Simulation summary

hexagonal Cu2ScMg (space group P63/mmc) by PET-OMat-S (machine-learned potential) → formation energy -0.20 eV per atom
rhombohedral NbLa2MgO6 (space group R-3) by SevenNet-0 (machine-learned potential) → formation energy -3.04 eV per atom
orthorhombic Sn2Pb4S2Te3Se (space group Amm2) by r2SCAN → formation energy -0.43 eV per atom
tetragonal Ru2LaGeSi (space group I4mm) by PBEsol → formation energy -0.79 eV per atom
orthorhombic Sn3Ga3Ag2 (space group C222) by HSE06 (remark: doubtful: it relaxed to a cell whose proportions differ from the given one's by over 8%) → formation energy 0.13 eV per atom
Y2PtTe (space group R3m) by r2SCAN+SOC (remark: doubtful: it includes the strain energy of another functional's geometry) → formation energy -1.43 eV per atom
PtPdZn4 (space group C2/m) by optB86b-vdW (remark: doubtful: it includes the strain energy of another functional's geometry) → formation energy -0.40 eV per atom
monoclinic AlCoCl6 (space group C2), isolated sheet, 1 layer by r2SCAN+rVV10 → formation energy -1.36 eV per atom
monoclinic Ga2Cu6Ti3Ta (space group Cm) by r2SCAN → formation energy -0.08 eV per atom
orthorhombic Sc5As3Se3 (space group Pmm2) by r2SCAN → formation energy -1.34 eV per atom
orthorhombic Ag3W5 (space group Immm) by PET-OMat-S (machine-learned potential) → formation energy 0.62 eV per atom
monoclinic IrCo2Mn3Si6 (space group C2/m) by optB88-vdW (remark: doubtful: it includes the strain energy of another functional's geometry) → formation energy -0.29 eV per atom
CaPdAuAg (space group I-4m2) by r2SCAN+D3(BJ)+SOC (remark: doubtful: it includes the strain energy of another functional's geometry) → formation energy -0.49 eV per atom
InGa2Se3 (space group C2/m) by r2SCAN+D3(BJ) → formation energy -0.63 eV per atom
rhombohedral InSnSbTe4 (space group R3m), isolated sheet, 1 layer by mBEEF (remark: doubtful: it includes the strain energy of another functional's geometry) → formation energy -0.20 eV per atom
monoclinic Bi3Pt4SbSe4 (space group Cm) by PBEsol → formation energy -0.36 eV per atom